| crystal | case | method | remark | Fermi level below the valence band edge (undoped host with as many holes in rigid bands) [eV] | density of states at the Fermi level (undoped host with as many holes in rigid bands) [per eV per cm³] |
|---|---|---|---|---|---|
| ZnSe (space group F-43m) doped with 6.9×10²⁰ cm⁻³ As occupying 3.12% of the Se sublattice | periodic neutral impurities, r2SCAN lattice of the undoped host, spin-orbit coupling neglected | r2SCAN | not checked against measurements | 0.143 | 7.3e+21 |